With DFT-LDA, we obtain for Ge$_3$N$_4$ (space group P31c, trigonal) (biaxial ε$_∥$ = -2%, (0001) plane) a hole conductivity effective mass (directional harmonic mean) of 1.480 m0. Calculations on TaSbO$_5$ (space group I4mm, tetragonal) with optB86b-vdW (remark: doubtful) yield a hole conductivity effective mass (directional harmonic mean) of 1.501 m0. Calculations on MgSnZn$_2$O$_4$ (space group Cm, monoclinic) with rev-vdW-DF2 (remark: doubtful) yield a hole conductivity effective mass (directional harmonic mean) of 1.496 m0. Calculations on ordered In$_{0.25}$Al$_{0.75}$N (space group Cm, monoclinic) with SCAN (remark: doubtful) yield a hole conductivity effective mass (directional harmonic mean) of 0.897 m0. With GLLB-SC, we obtain for cubic KCdF3 (space group Pm-3m) (at 12 GPa) (remark: doubtful) a hole conductivity effective mass (directional harmonic mean) of 0.413 m0. Calculations on Cd$_7$S$_3$Se$_2$Te$_2$ (space group Imm2, orthorhombic) (biaxial ε$_∥$ = -0.5%, (010) plane) with PBE+D3(BJ) yield a hole conductivity effective mass (directional harmonic mean) of 0.180 m0. Calculations on ordered Zr$_{0.25}$Ti$_{0.75}$O$_2$ (space group Cm, monoclinic) (+3% (010) biaxial strain, out-of-plane dimension fixed) with vdW-DF-C09 yield a hole conductivity effective mass (directional harmonic mean) of 2.189 m0. With DFT-LDA, we obtain for S (space group P3121) (remark: doubtful: it relaxed to a cell whose proportions differ from the given one's by over 8%) a hole conductivity effective mass (directional harmonic mean) of 0.547 m0, an isotropic shear modulus μ (Hill approximation) of 13.73 GPa, a polycrystalline Young's modulus (Hill) of 34.94 GPa, an elastic constant C$_{11}$ of 24.17 GPa and an elastic constant C$_{12}$ of 10.16 GPa. When S (Fddd) is measured, the Young's modulus is 19.4 GPa. When S (orthorhombic, Fddd) is measured, the shear modulus is 5.3 GPa (single crystal, 298 K, isotropic average). Calculations on Ga2AlN3 (space group Cm) with GGA-PBEsol yield a hole conductivity effective mass (directional harmonic mean) of 0.519 m0. Calculations on GaAlAsSb (space group I212121) with r²SCAN yield a hole conductivity effective mass (directional harmonic mean) of 0.221 m0, an isotropic shear modulus μ (Hill approximation) of 38.83 GPa, a polycrystalline Young's modulus (Hill) of 96.71 GPa, a polycrystalline Poisson's ratio ν (Hill average) of 0.245 and an empirically predicted hardness H$_V$ of 5.863 GPa. With GGA-PBE, we obtain for GeSi7 (space group R3m) (+1.6% biaxial strain in the (0001) plane) a hole conductivity effective mass (directional harmonic mean) of 0.213 m0. With GGA-PBEsol, we obtain for a freestanding sheet of SnSe$_2$ a hole conductivity effective mass (directional harmonic mean) of 0.347 m0. Calculations on KScHf$_2$O$_6$ (space group Pmm2, orthorhombic) with GGA-PBE (remark: doubtful) yield a hole conductivity effective mass (directional harmonic mean) of 1.877 m0. With PBE+D3(BJ), we obtain for AlB$_5$P$_6$ (space group P$\bar{6}$m2, hexagonal) a hole conductivity effective mass (directional harmonic mean) of 0.399 m0. Calculations on Mg$_2$SnSiAs$_4$ (space group C2, monoclinic) with GGA-PBEsol yield a hole conductivity effective mass (directional harmonic mean) of 0.172 m0. With GGA-PBE, we obtain for ordered AlP$_{0.5}$Sb$_{0.5}$ (space group R3m, rhombohedral) a hole conductivity effective mass (directional harmonic mean) of 0.223 m0. Calculations on LaBiSc2O6 (space group P3m1, no. 156) (at 7.5 GPa) with GGA-PBE yield a hole conductivity effective mass (directional harmonic mean) of 1.731 m0. Calculations on TiSi$_4$C$_5$ (space group R3m, rhombohedral) (+2% (0001) biaxial strain, out-of-plane dimension fixed) with GFN1-xTB (tight binding) yield a hole conductivity effective mass (directional harmonic mean) of 1.296 m0, an E$_{strain}$ of 13.39 meV atom⁻¹ and an average in-plane stress (σ$_{xx}$ + σ$_{yy}$)/2 (tensile > 0) of 9.066 GPa. With GGA-PBEsol, we obtain for ZnScAlO4 (space group Imma) (remark: doubtful) a hole conductivity effective mass (directional harmonic mean) of 1.192 m0. With AM05, we obtain for KLaTi$_2$O$_6$ (space group P4/mmm, tetragonal) (remark: doubtful) a hole conductivity effective mass (directional harmonic mean) of 1.417 m0. Calculations on Pb$_3$SnTe$_4$ (space group P4/mmm, tetragonal) with GGA-PBE yield a hole conductivity effective mass (directional harmonic mean) of 0.091 m0. With SCAN, we obtain for Ga$_2$BP$_3$ (space group Cc, monoclinic) a hole conductivity effective mass (directional harmonic mean) of 0.274 m0. Calculations on GeSn$_2$N$_4$ (space group P2$_1$/m, monoclinic) (uniaxial strain ∥ [001]: +3%) with r²SCAN (remark: doubtful) yield a hole conductivity effective mass (directional harmonic mean) of 4.189 m0. Calculations on YB$_3$O$_6$ (space group Ibam, orthorhombic) (biaxial ε$_∥$ = +2.4%, (100) plane) with r²SCAN+SOC yield a hole conductivity effective mass (directional harmonic mean) of 2.110 m0, an E$_{strain}$ of 13.71 meV atom⁻¹ and an average in-plane stress (σ$_{xx}$ + σ$_{yy}$)/2 (tensile > 0) of 8.913 GPa.